Calculated properties

Within HSE06-D3(BJ) on r2SCAN+rVV10 geometries, a bilayer of ZrSSe (Se-Zr-S from the bottom) on SnSe2 sliding from AbC AbC to AbC BcA stacking (sites lettered from the bottom, anions in capitals, strained to a common lattice) (remark: not checked against measurements) is found to have a change in the electrostatic potential discontinuity, top-side minus bottom-side vacuum of 49.7 mV and a switchable vertical polarization in 2D (half the absolute difference in areal dipole density between the two states) of 0.220 pC/m.

Within LDA, ZrSSe over ZrSe2 (S, Zr and Se planes from the bottom up) under AbC AbC-to-AbC BcA sliding (atomic planes listed from the bottom, A/B/C for anions, layers strained to share one in-plane unit cell) (remark: not checked against measurements; rough, as the gap is nearly or fully closed) is found to have a change in the electrostatic potential discontinuity, top-side minus bottom-side vacuum of -103.3 mV, a switchable vertical polarization in 2D (half the absolute difference in areal dipole density between the two states) of 0.457 pC/m, an interlayer sliding barrier out of the AbC AbC stacking of 45.22 meV per unit cell, a sliding barrier per area out of AbC AbC stacking of 3.851 meV Å⁻², a barrier to interlayer sliding from the AbC BcA stacking order of 0.49 meV per unit cell and a theoretical interlayer shear strength, sliding out of AbC AbC stacking of 612 MPa.